At the r2SCAN level, I_i migration in platinum dialuminide (PtAl2) (space group Fm-3m) (host Pt pushed off its site and replaced by I in the relaxed initial state) (remark: not checked against measurements; the lowest interstitial has a host atom off its site, which may take a high barrier to reach; in the undisturbed crystal it would dissolve less, bind to vacancies much more strongly and perhaps move faster) shows a classical energy barrier to three-dimensional migration (no ZPE) of 2.62 eV and a zero-point-corrected energy barrier to three-dimensional migration of 2.62 eV.
According to r2SCAN, B_i migration in C1 N1 Ti2 (space group I41/amd) (remark: not checked against measurements) has a classical energy barrier to three-dimensional migration (no ZPE) of 1.19 eV and a zero-point-corrected energy barrier to three-dimensional migration of 1.18 eV.
At the r2SCAN+rVV10 on rescaled r2SCAN geometries level, B_i migration in niobium monocarbide (NbC) (space group Fm-3m) (remark: not checked against measurements) shows a classical energy barrier to three-dimensional migration (no ZPE) of 1.26 eV and a migration energy E_m for three-dimensional diffusion including r2SCAN ZPE of 1.25 eV.
At the r2SCAN level, Cl_i migration in silver (Ag) (space group Fm-3m) (remark: not checked against measurements) shows a classical energy barrier to three-dimensional migration (no ZPE) of 0.29 eV and a zero-point-corrected energy barrier to three-dimensional migration of 0.28 eV.
At the PBEsol on rescaled r2SCAN geometries level, I_i migration in hafnium nitride (HfN) (space group Fm-3m) (host N pushed off its site and replaced by I in the relaxed initial state) (remark: not checked against measurements; the lowest interstitial has a host atom off its site, which may take a high barrier to reach; the small cell strains the interstitial, raising its energy; the small cell strains the saddle, raising its energy; a lower path may have been missed; reaching this path from the most stable site may cost more) shows a classical energy barrier to three-dimensional migration (no ZPE) of 3.49 eV and a migration energy E_m for three-dimensional diffusion including r2SCAN ZPE of 3.48 eV.
According to PBEsol on rescaled r2SCAN geometries, O migration by the interstitial mechanism in ZrB2 (space group P6/mmm) (remark: not checked against measurements) has a classical energy barrier to three-dimensional migration (no ZPE) of 1.05 eV and a migration energy E_m for three-dimensional diffusion including r2SCAN ZPE of 1.01 eV.